Calculated properties

normal Si-Si bond close to the Si(001)/SiO₂ interface in model 3, 1.6 Å into the Si from interface 1, total charge 0, reaction: Si-Si + HF → Si-F + H-Si | r2SCAN + harmonic transition-state theory (remark: one path at one site in one model; an end point may not be fully relaxed; only H's modes are counted; no tunnelling; not checked against measurements) | H/D KIE for the forward step at 125 °C 4.5 | H/D KIE for the forward step at 400 °C 2.7 | kinetic isotope effect on the reverse rate constant, kH/kD, at 125 °C 2.4 | kinetic isotope effect on the reverse rate constant, kH/kD, at 400 °C 1.8
an O vacancy near the interface of nitrided SiO2 on the polar faces of 4H-SiC, 0.4 Å into the amorphous SiO2 from interface 1, the Si face, (0001), of 4H-SiC against nitrided SiO2, total charge 0, reaction: Si-Si + H2 → Si-H + H-Si | r2SCAN + harmonic transition-state theory (remark: one path at one site in one model; may include a change elsewhere in the stack; only H's modes are counted; no tunnelling; not checked against measurements) | H/D KIE for the forward step at 125 °C 1.9 | H/D KIE for the forward step at 400 °C 2.0 | kinetic isotope effect on the reverse rate constant, kH/kD, at 125 °C 2.6 | kinetic isotope effect on the reverse rate constant, kH/kD, at 400 °C 1.9